First-principles data

At the r²SCAN+rVV10 level, BaAu$_{2}$SnBi (space group I$\bar{4}$m2, no. 119) shows a field gradient Vzz (Ba) of 7.59 ×10²¹ V/m², a field gradient's asymmetry (Ba) of 0.00, a quadrupole coupling size (Ba) of 43.3 MHz, a highest NQR line (Ba) of 21.6 MHz, a field gradient Vzz (Sn) of -15.6 ×10²¹ V/m² and a field gradient's asymmetry (Sn) of 0.00.

According to r2SCAN meta-GGA, Na$_{2}$UB$_{2}$O$_{7}$ (space group C2/c, no. 15) has a field gradient Vzz (Na) of -0.62 ×10²¹ V/m², a field gradient's asymmetry (Na) of 0.50, a quadrupole coupling size (Na) of 1.57 MHz, a highest NQR line (Na) of 0.815 MHz, a field gradient Vzz (U) of 82.6 ×10²¹ V/m² and a field gradient's asymmetry (U) of 0.40.